Simulation summary

At the HSE06 level, interstitial C near the nitrided SiO2/4H-SiC(11-20) interface (0.9 Å into the 4H-SiC from interface 2, bonded to 1 C + 2 Si at charge +2, bonded to 4 Si at charge -2) (remark: one site in one model; one charge is only metastable; the defect moves or rebonds away from this site; its depth differs with its charge; this method missed its lab check) shows a transition level above valence band of 4H-SiC (+2/+1) of -0.28 eV, a transition level below conduction band of 4H-SiC (+2/+1) of 3.42 eV, a transition level above valence band of amorphous SiO2 (+2/+1) of 2.31 eV and a transition level below conduction band of amorphous SiO2 (+2/+1) of 5.16 eV.